DFT results

Pt2AgTe3 [P-3m1] by GGA-PBEsol -> single-crystal elastic constant C33 73.02 GPa, single-crystal elastic constant C44 21.47 GPa, Poisson's ratio from the Hill-averaged bulk and shear moduli 0.346, polycrystalline longitudinal sound velocity 2.972 km s⁻¹, isotropic aggregate VS 1.442 km s⁻¹, Debye temperature from elastic constants 169.1 K
Ba3Mg2Zn [P4/mmm] by GGA-PBEsol -> single-crystal elastic constant C33 27.99 GPa, single-crystal elastic constant C44 19.30 GPa, Poisson's ratio from the Hill-averaged bulk and shear moduli 0.251, polycrystalline longitudinal sound velocity 2.982 km s⁻¹, isotropic aggregate VS 1.719 km s⁻¹, Debye temperature from elastic constants 171.5 K